rev-vdW-DF2 gives ZrTi2SnSe8 (P2, no. 3) a volume of 23.8 Å^3/atom.
DFT-PBEsol predicts that Ni4In3Sn2Sb (P3m1, no. 156) (on the lattice of Pd4In3Sn2Sb) has an electronic density of states near the Fermi level (within about 0.2 eV) of 0.446 states/eV per atom.
DFT-r2SCAN predicts that Ga2Al2N3P (Cm) (+1% uniaxial strain along [001]) has a distance from N to its farthest first-shell neighbor of 2.158 Å and a strain averaged over the two transverse directions of -0.211 %.
DFT-r2SCAN gives SrCaRh2O6 (C2/m, no. 12) (remark: doubtful: two programs disagree under PBEsol) a length of lattice vector c of 14.78 Å.
GFN1-xTB (tight binding) gives Si7C (Pm) (+3% biaxial strain in the (100) plane, other dimensions held) an electronic density of states near the Fermi level (within about 0.2 eV) of 0.029 states/eV per atom, a strain energy E_s of 19.45 meV atom⁻¹ and an average in-plane stress (tensile positive) of 5.313 GPa.
MACE-MPA-0 (machine-learned potential) predicts that Mo2RhNi8 (C2/m) has a polycrystalline shear modulus in the Voigt-Reuss-Hill approximation of 94.18 GPa, an E_VRH of 247.3 GPa, a ν (Hill average) of 0.313, a speed of sound (longitudinal, polycrystalline) of 6.008 km s⁻¹, a S-wave velocity of the polycrystalline material of 3.136 km s⁻¹ and an elastic Debye temperature θ_D of 455.6 K.
DFT-r2SCAN predicts that MgGa2Se2S2 (C2, no. 5) has an elastic Debye temperature θ_D of 279.9 K.
MACE-MPA-0 (machine-learned potential) gives Ba4Pd (Pm-3m, no. 221) a bulk modulus B_0 of 15 GPa.
DFT-HSE06 gives Ta5W4Mo (P4/mmm) (-3% uniaxial strain along [110]) (remark: doubtful) a strain energy E_s of 8.521 meV atom⁻¹.
DFT-HSE06 predicts that Na2PbI4 (Imma, no. 74) has an E_f of -1.14 eV per atom.
DFT-r2SCAN predicts that LiMgPtAs (F-43m, no. 216) has an E_f of -0.64 eV per atom.
EAM (force field) predicts that R-phase NiTi (P-3, no. 147) (-1% uniaxial strain along [0001]) (remark: doubtful) has a strain energy E_s of 1.027 meV atom⁻¹ and an axial stress under uniaxial loading (tensile positive) of -2.357 GPa.